First-principles data

Li2PbGeS3Se in Cm, No. 8, (010) slab, 9.2 Å thick film; LDA (remark: doubtful: it includes the strain energy of another functional's geometry); E_surf: 0.55 J m-2
Cs2PaF7 in C2/c, No. 15; PBEsol; E_f: -3.51 eV per atom
cuprite red copper oxide, point defect Pt_Cu, 1 in every 16 substituted; r2SCAN+rVV10; calculated largest spacing between adjacent energy levels near the Fermi level: 0.515 eV; calculated E_LUMO − E_HOMO: 0.000 eV [experiment: undoped Cu2O (Pn-3m): band gap 2.02 eV]
CdHfBi in Fmmm, No. 69; PET-OMat-S (machine-learned potential); cell volume per atom: 25.5 Å³/atom
RhCoZnSn in F-43m, No. 216; MACE-MPA-0 (machine-learned potential); modulus of rigidity (Hill average): 51.44 GPa; Young's modulus E in the Hill approximation: 139.3 GPa; C11: 192.2 GPa; C12: 142.5 GPa; C44: 83.37 GPa; VRH Poisson's ratio: 0.354
In4Ga3AlSb8 in Pm, No. 6, point defect Zn_Ga (site 1 of 3), 1 in every 6 substituted; HSE06; calculated largest spacing between adjacent energy levels near the Fermi level: 0.468 eV; calculated E_LUMO − E_HOMO: 0.000 eV
Ti2VSi2 in P4/mbm, No. 127, (100) slab, 12.9 Å thick film; LDA (remark: doubtful); vacuum work function: 4.29 eV
YCuO3 in Pnma, No. 62, (100) slab, 9.3 Å thick film; PBEsol; ionization energy: 5.85 eV
IrPt2Al3 in Fmmm, No. 69; r2SCAN+SOC; density of states within about 0.4 eV of the Fermi energy: 0.212 states/eV per atom
HfGe2 in C2/c, Ga substituting for Ge (6-fold site), 1 in 20; r2SCAN; lattice parameter a: 3.776 angstrom; b: 15.04 angstrom; c: 3.751 angstrom; average distance from the dopant site to its 6 nearest neighbors: 2.692 angstrom; volume change per atom: -0.191 %
Ga4N2PAs in Cm, No. 8, point defect N_P^{0}, 32 atoms per supercell, pure elements as reference; r2SCAN+SOC (remark: doubtful: it includes the strain energy of another functional's geometry); formation energy E_f: -0.04 eV
Ba3Rh7B2 in C2/m, neutral Rh vacancy (6-fold site), 36-atom cell, from the pure elements; rev-vdW-DF2 (remark: doubtful: it includes the strain energy of another functional's geometry); formation energy E_f: 1.22 eV
black elemental phosphorus, point defect N_P, 1 in every 24 substituted; r2SCAN (remark: doubtful: it includes the strain energy of another functional's geometry); ΔE_sub: 0.77 eV
Hf5Ti2C7 in P-1, No. 2, point defect Ti_Hf^{0} (site 1 of 3), 42 atoms per supercell, pure elements as reference; r2SCAN; formation energy E_f: 0.40 eV
MgZrSi2O7 in C2, No. 5; PBE0; calculated largest spacing between adjacent energy levels near the Fermi level: 7.065 eV; calculated E_LUMO − E_HOMO: 7.065 eV
Mn3ReAu4Ga8 in Fmm2; PBEsol; mass density: 11.42 g/cm^3; average nearest-neighbour interatomic distance: 2.559 angstrom; lattice parameter a: 5.640 angstrom; b: 12.98 angstrom; c: 13.48 angstrom; mean interatomic distance between manganese and its 12 nearest neighbouring atoms: 2.707 angstrom